Calculated properties

compound & space group & functional & result & measured \\
\hline
Ge2 S1 Se1 & R$\bar{3}$m & PBEsol & second-order elastic constant C$_{44}$ 72.18 GPa; Poisson's ratio (Voigt–Reuss–Hill average) 0.206; polycrystalline longitudinal elastic wave velocity v$_{l}$ 5.116 km s⁻¹; transverse elastic wave velocity in the polycrystal 3.112 km s⁻¹; Debye temperature (elastic) 371.8 K & - \\
elemental sodium & Im$\bar{3}$m & PBE & second-order elastic constant C$_{44}$ 6.24 GPa; Poisson's ratio (Voigt–Reuss–Hill average) 0.342 & C44 = 4 GPa (single crystal), Poisson's ratio = 0.342 (bcc) \\
A7 elemental antimony & - & PET-OMAD-S (machine-learned potential) & second-order elastic constant C$_{44}$ 31.51 GPa; Poisson's ratio (Voigt–Reuss–Hill average) 0.232; polycrystalline longitudinal elastic wave velocity v$_{l}$ 3.254 km s⁻¹; transverse elastic wave velocity in the polycrystal 1.921 km s⁻¹; Debye temperature (elastic) 204.5 K & C44 = 39.3 GPa (single crystal, 295 K), Poisson's ratio = 0.33 (rhombohedral, polycrystal, derived from measured elastic moduli), longitudinal speed of sound = 3.4 km/s, transverse speed of sound = 1800 m/s, or 1.8 km/s (295 K), Debye temperature = 200 K (0 to 300 K, approximate value) \\
Hf1 N5 Nb2 Ti2 & R3m & MACE-MPA-0 (machine-learned potential) & second-order elastic constant C$_{44}$ 166.8 GPa; Poisson's ratio (Voigt–Reuss–Hill average) 0.310; polycrystalline longitudinal elastic wave velocity v$_{l}$ 7.312 km s⁻¹; transverse elastic wave velocity in the polycrystal 3.840 km s⁻¹; Debye temperature (elastic) 583.0 K & - \\